Q: What does HSE06+D3(BJ) give for a neutral O interstitial in ZrSnS4 (C2/m) (36-atom cell, from the pure elements) (remark: doubtful: it includes the strain energy of another functional's geometry)?
A: The defect formation energy is -1.07 eV.

Task: estimate the r2SCAN+D3(BJ) result for a neutral O vacancy (site 1 of 4) in AlSeO4F (P-1) (28-atom cell, from the pure elements).
Answer: defect formation energy 1.23 eV

Task: estimate the Stillinger-Weber (force field) result for the (100) surface of Cd2Hg2ZnTe5 (I-4m2) (9.1 Å film).
Answer: surface energy per unit area 0.54 J/m²

Q: What does EAM (force field) give for CoCu$_2$Ni (#160)?
A: The softest optical mode frequency at q = 0 (negative if unstable) is 85.46 1/cm.